Simulation summary

At the DFT (r2SCAN) level, hexagonal Hf$_{4}$InC$_{2}$P (P$\bar{6}$m2) shows an electric field gradient (EFG) V$_{zz}$ at indium nuclei of -26.0 ×10²¹ V/m², an In-site field-gradient asymmetry parameter of 0.00, an unsigned quadrupole coupling constant (QCC) of In of 486 MHz, a highest In NQR frequency of 80.9 MHz, an electric field gradient (EFG) V$_{zz}$ at carbon nuclei of 0.25 ×10²¹ V/m² and a C-site field-gradient asymmetry parameter of 0.00.

According to r²SCAN+rVV10, K2AsBr5 (I4mm) has an electric field gradient (EFG) V$_{zz}$ at potassium nuclei of 0.28 ×10²¹ V/m², a K-site field-gradient asymmetry parameter of 0.47, an unsigned quadrupole coupling constant (QCC) of K of 0.405 MHz, a highest K NQR frequency of 0.210 MHz, an electric field gradient (EFG) V$_{zz}$ at arsenic nuclei of -8.97 ×10²¹ V/m² and an As-site field-gradient asymmetry parameter of 0.00.

At the DFT (r2SCAN) level, CaRuRhGe2 (I-4m2) shows an electric field gradient (EFG) V$_{zz}$ at calcium nuclei of -2.81 ×10²¹ V/m², a Ca-site field-gradient asymmetry parameter of 0.00, an unsigned quadrupole coupling constant (QCC) of Ca of 2.77 MHz, a highest Ca NQR frequency of 0.594 MHz, an electric field gradient (EFG) V$_{zz}$ at ruthenium nuclei of 2.12 ×10²¹ V/m² and a Ru-site field-gradient asymmetry parameter of 0.00.

At the DFT (r2SCAN) level, triclinic Na$_{2}$PdCr$_{2}$O$_{8}$ (P$\bar{1}$) shows an electric field gradient (EFG) V$_{zz}$ at sodium nuclei of -0.56 ×10²¹ V/m², a Na-site field-gradient asymmetry parameter of 0.36, an unsigned quadrupole coupling constant (QCC) of Na of 1.40 MHz, a highest Na NQR frequency of 0.715 MHz, an electric field gradient (EFG) V$_{zz}$ at chromium nuclei of 0.88 ×10²¹ V/m² and a Cr-site field-gradient asymmetry parameter of 0.97.